Simulation summary

r2SCAN+D3(BJ) run on ordered Cd₀.₅Hg₀.₅Te [P2₁/c], neutral Cd-site vacancy, 32-atom supercell, referenced to the pure elements finished: ΔE_f = 2.38 eV
SOGGA run on RuBiPb [Fdd2] (remark: doubtful: the cell and its end members may not have kept one structure) finished: mixing enthalpy with respect to Pnnm RuBi₂ and Pnnm RuPb₂ = 44.93 meV per atom
DFT-PBEsol run on Au₆CuAl₂(001) [Fmmm], film 6.2 angstroms in thickness finished: workfunction = 4.80 eV
hybrid DFT (HSE06) run on Mg₂Si [P4/nmm], neutral interstitial O atom, Mg-rich limit, 24-atom supercell (remark: doubtful: it includes the strain energy of another functional's geometry) finished: ΔE_f = -3.58 eV
DFT (r2SCAN) run on VGe₂ [P6₂22] finished: DOS near E_F (about ±0.2 eV) = 0.594 states/eV per atom
r2SCAN+D3(BJ)-ATM+SOC run on SrB₂C₂(100) [P4/mbm], film 5.4 angstroms in thickness finished: IP = 4.31 eV
r2SCAN+D3(BJ) run on ordered Hf₀.₂Ti₀.₈Te₂ [P3̄m1], As substituting for Te (site 5 of 5), 1 in every 30 substituted finished: DOS near E_F (about ±0.4 eV) = 0.398 states/eV per atom
HSEsol run on NaBC [P6̄m2] finished: G_Hill = 117.7 GPa, polycrystalline Young's modulus (Hill) = 278.8 GPa, C11 = 528.0 GPa, C12 = 80.42 GPa, C13 = 1.59 GPa, C33 = 232.7 GPa
hybrid DFT (HSE06) run on ordered FrNa₀.₂₅Li₀.₇₅Te [I4̄2m] finished: cell volume per atom = 37.9 Å^3/atom
DFT (LDA) run on GeI₂ [P6₃mc], Ga substituting for Ge, 1 in every 8 substituted (remark: doubtful: it includes the strain energy of another functional's geometry) finished: substitutional energy = 0.15 eV
DFT-PBEsol run on ordered Mg₀.₁₂₅Cd₀.₈₇₅Se₀.₇₅Te₀.₂₅ [C2], neutral Cd on the Te site, 32-atom supercell, referenced to the pure elements (remark: doubtful: it relaxed to a cell whose proportions differ from the given one's by over 8%) finished: ΔE_f = 2.65 eV
MS0 run on RbTl₄AgO₂S [P4/mmm] finished: formation energy from the elements = -0.37 eV per atom
PET-MAD-S 1.6 (machine-learned potential) run on Ga₄NP₂As [Pmm2], neutral P on the N site, 32-atom supercell, referenced to the pure elements finished: ΔE_f = -0.97 eV
hybrid DFT (HSE06) run on ordered W₀.₅Mo₀.₅Se₀.₅Te₁.₅ [Pmn2₁] finished: calculated energy gap = 1.21 eV
r2SCAN+SOC run on BaZn3Ga4 [P4/mmm], neutral Ga vacancy, 32-atom cell finished: DOS near E_F (about ±0.4 eV) = 0.400 states/eV per atom
r2SCAN+SOC run on MgYRh(001) [Pnma], film 12.7 angstroms in thickness finished: DOS near E_F (about ±0.2 eV) = 0.512 states/eV per atom
HSE06+SOC run on NbBr₂I₂ [Immm], S substituting for I (site 1 of 2), 1 in every 16 substituted finished: calculated largest energy gap near the Fermi level = 1.337 eV, calculated highest occupied to lowest unoccupied eigenvalue gap = 1.337 eV, total spin magnetic moment of the cell = 0.997 μ_B, highest spin moment of any atom = 0.382 μ_B, largest orbital moment magnitude on any atom = 0.010 μ_B
DFT (r2SCAN) run on Cu₂C₃S₃ [P1̄], Si substituting for C (site 3 of 3), 16.7% Si doping finished: DOS near E_F (about ±0.4 eV) = 0.244 states/eV per atom
rVV10 run on CaBi₂S₄ [R3̄m], freestanding sheet, 1L finished: calculated energy gap = 1.57 eV
PET-MAD-S 1.6 (machine-learned potential) run on Nb₂ZnAl₃(101̄0) [P6₃/mmc], film 8.9 angstroms in thickness finished: surface energy σ = 1.90 J m-2
hybrid DFT (HSE06) run on LaAlGe2 [Cmcm], (001) surface, 9.4 Å film finished: workfunction = 3.59 eV
MACE-MPA-0 (machine-learned potential) run on NbNiCuAl [I4̄m2] finished: cell volume per atom = 13.8 Å^3/atom
DFT-PBEsol run on Lu4B3C4 [P2/m], neutral Lu vacancy (5-fold site), 44-atom cell finished: DOS near E_F (about ±0.4 eV) = 0.240 states/eV per atom
HISS run on Ba4Ag2N, (010) film, about 12 Å thick (on the ordered crystal's own axes) finished: calculated energy gap = 0.00 eV
LDA (VWN) run on NbIr3 [Pm-3m], Al substituting for Nb, 1 in 8 finished: DOS near E_F (about ±0.4 eV) = 0.515 states/eV per atom
SevenNet-l3i5 (machine-learned potential) run on NaF3 [R-3m] finished: cell volume per atom = 16.1 Å^3/atom
hybrid DFT (HSE06) run on In₂GaP₂Sb(010) [Cm], film 6.3 angstroms in thickness finished: EA = 4.39 eV
DFT (r2SCAN) run on Fr2AgAuCl6 [I4/mmm], (100) surface, 14.5 Å film finished: IP = 6.37 eV
DFT-PBEsol run on Y₃PS₂(101̄0) [P3̄m1], film 13.5 angstroms in thickness finished: surface energy σ = 1.43 J m-2
DFT (r2SCAN) run on Ag₄SnSe₅ [I4/m], neutral Ag on the Sn site, calculated in a cell of 40 atoms finished: DOS near E_F (about ±0.4 eV) = 0.435 states/eV per atom
PET-OMat-S (machine-learned potential) run on Sr₂Au₄InSi₃ [P4̄m2], neutral Si-site vacancy (4-fold site), 30-atom supercell, referenced to the pure elements finished: ΔE_f = 0.10 eV
TM run on beta-Sr₂SiO₄, K substituting for Sr (8-fold site), 1 in every 8 substituted (remark: doubtful: it includes the strain energy of another functional's geometry) finished: substitutional energy = 4.83 eV